Simulation summary

Compound  System  Method  Remark  Result
Si(111), with one Cl on each top Si atom  Si atom (in SiH3; bonded to 3 H, and to Cl of the surface) of reacted Si2H6 (split into SiH3 (on Si) and ClH3Si (with Cl from the slab, with no bond to the surface)), coverage 0.87 per nm²  r2SCAN ΔSCF on r2SCAN+rVV10 geometries  not checked against measurements; other products may be lower  BE(Si 2p3/2) − BE(Si 2p3/2, Si bonded to 3 H and Si in Si2H6 gas) 0.44 eV; Si 2p3/2 BE shift due to initial-state effects (ref. Si bound to 3 H and Si in Si2H6 vapour) 1.24 eV; Si 2p3/2 BE shift due to final-state effects (ref. Si bound to 3 H and Si in Si2H6 vapour) -0.80 eV
clean m-HfO2(001)  Si atom (in C3H9Si; bonded to 3 C, and to O of the surface) of reacted SiHMe3 (split into C3H9Si (on Hf and O) and H (on Hf)), coverage 0.95 × 10¹⁴ cm⁻²  r2SCAN ΔSCF on r2SCAN+rVV10 geometries  not checked against measurements; the surface is metastable, as it has a lower form; other products may be lower  core-level Si 2p3/2 binding-energy shift (relative to Si bonded to H and 3 C in gaseous SiHMe3) 0.59 eV; initial-state part of the Si 2p3/2 shift (relative to Si bonded to H and 3 C in gaseous SiHMe3) 1.68 eV; final-state (screening) part of the Si 2p3/2 shift (relative to Si bonded to H and 3 C in gaseous SiHMe3) -1.09 eV